DFT results

Crystal; Symmetry; System; Functional; Remark; Result
gaseous SbH(NHMe)2; -; name: hydridobis(methylamido)antimony; CCSD(T)//ωB97X-D3(BJ); not checked against measurements; "vertical IP 8.28 eV; IP_ad 7.80 eV"
gas-phase reaction Sc(iPr-fmd)3 → Sc(iPr-fmd)2 + iPr-fmd; -; iPr-fmd: N,N'-diisopropylformamidinato; r2SCAN-D4//PBE0-D3(BJ); not checked against measurements; bond-breaking enthalpy at 298 K 449.7 kJ/mol
monoclinic HfO2 (P21/c) containing V substituents at 12.5% of cation sites, with charge neutrality kept by cation vacancies at 3.12% of cation sites; -; fully relaxed, single Hf27V4O64 SQS; HSE06; -; "mean strain-clamped static permittivity, electronic plus ionic 19.5; lowest principal low-frequency permittivity at constant strain, electronic plus ionic 16.1; intermediate principal component of the static permittivity tensor (clamped) 20.1; ε_max^S (static, largest principal value) 22.4"
reaction Ru(Me-amd)(CO)* → Ru(CO)* + Me-amd* on Ru(0001) precovered with 9.8 O per nm²; -; 1.02 nm² cell, Me-amd: N,N'-dimethylacetamidinate; harmonic transition-state theory on r2SCAN+rVV10//rev-vdW-DF2; "the same calculation in rev-vdW-DF2 missed its lab check on clean surfaces' barriers; DFT didn't follow the whole path"; "decadic logarithm of the forward rate coefficient in s⁻¹ at 200 °C -0.3; decadic logarithm of the forward rate coefficient in s⁻¹ at 300 °C 1.6; decadic logarithm of the forward rate coefficient in s⁻¹ at 400 °C 2.9; base-10 logarithm of the per-site reverse rate constant in s⁻¹ at 300 °C and unit coverages 3.2"
amorphous form of Ga2O3; -; "Ga atom (with a share of the trapped electrons; neighbours O at 1.89, 1.89 and 1.92 Å; nearest metal Ga at 2.44 Å; 2.37 Å from the defect) at interstitial H (charge -1; as a hydroxyl; nearest metals Ga at 2.4 Å, Ga at 2.5 Å, Ga at 2.5 Å, Ga at 2.6 Å and Ga at 2.7 Å)"; r2SCAN ΔSCF; "not checked against measurements; a learned potential made the glass; metals trap two of the electrons, and in HSE06 such forms are almost never as stable as charge +1; includes a lasting rearrangement of the glass; without the cell's charged background, about 0.2 eV higher per unit of positive charge"; Ga 2p core-level binding energy shift relative to the Ga average in the defect-free film -0.33 eV
unsupported (001) nanosheet comprising 6 cationic layers of orthorhombic Pca21-HfO2; -; polar c axis, 26 Å² surface cell with 3 H2O adsorbed per face and 1 H⁺ moved from the P+ face to the P− face; r2SCAN+rVV10; not checked against measurements; "mean Bader charge of H2O bound to no cations (at the polarization's negative face) -0.02 e; average cation–H2O bond length for 1-fold coordinated H2O on the negative polar surface 2.23 Å; mean Bader charge of H2O ligands bound to 1 cation on the face at the negative end of the polarization -0.02 e"
the gas-phase dissociative electron attachment e⁻ + Ru(Me-amd)2(CO)2 → Ru(Me-amd)(CO)2 + Me-amd⁻; -; Me-amd: N,N'-dimethylacetamidinato; B2GP-PLYP-D3(BJ)//ωB97X-D3(BJ); not checked against measurements; thermochemical onset at 0 K 1.54 eV
molybdenum disilicide (MoSi2); I4/mmm; C11b-structured; r2SCAN; -; "Bader charge of Si (on the site beside 5 Si and 5 Mo) -0.06 e; Bader charge of Mo (on the site beside 10 Si) 0.12 e"
rhodium silicide (RhSi); Pnma; free-standing 0.64 nm thick (001) film, [010] transport at 300 K, 8 atomic layers, two Si-terminated surfaces with an as-cut outer Si–Rh interlayer distance of 0.93 Å; r2SCAN; not checked against measurements; "Sharvin conductance per width G_Sh/W at a Fermi-level offset of -0.2 eV 6.29 G₀/nm; Sharvin conductance per width G_Sh/W at a Fermi-level offset of -0.1 eV 5.91 G₀/nm; Sharvin conductance per width G_Sh/W at a Fermi-level offset of +0.1 eV 3.79 G₀/nm; Sharvin conductance per width G_Sh/W at a Fermi-level offset of +0.2 eV 4.91 G₀/nm"
initially bare Ge(100), with buckled dimers (p(2×2)), after adsorbing 9.4 H per nm²; -; 1.28 nm² cell; r2SCAN+rVV10; a rebuilt layer, which a real surface needn't reach; broken backbonds per supercell 2
Mo native oxide, modeled as a-MoO3 with 4.1 OH/nm²; -; "reaction [C2H5O]* + MoCl5 → Cl* + [C2H5O]MoCl4 at a full inhibitor layer of ethanol (bound by EtOH + OH* → C2H5O* + H2O; 3.4 per nm²), 1.46 nm² supercell"; HSE06-D3(BJ)//r2SCAN+rVV10; "not checked against measurements; in the adsorbed product the ligand only bridges to the surface; one patch of a glass that a learned potential made"; ΔE, separated reactants → adsorbed products -1.13 eV
methyl-terminated OSG (SiCOH) with Me/Si ≈ 0.67 (Si27C18O45H54 cell); -; one triplet O2 molecule, closest guest–host pair O···H at 2.23 Å, in one cell's bottleneck centred 1.84 Å from the nearest atom of the glass without the guest; rev-vdW-DF2 on r2SCAN+rVV10 geometries; "not checked against measurements; the glass is a bond-switching model; the search can miss sites where the gas takes an electron or reacts"; "activation energy of permeability (peak of the lowest-barrier path across the glass, gas-phase reference) 0.41 eV; bottleneck energy of the easiest diffusion path through the glass, relative to the most stable site 0.58 eV"